DFT results

crystal	symmetry	theory	square root of the c-axis mean-square displacement (MSD) of O at 298 K [Å]	rms thermal displacement of O atoms normal to the c axis at 298 K [Å]
BaY₂PdO₅	P4/mbm	r2SCAN	0.086	0.093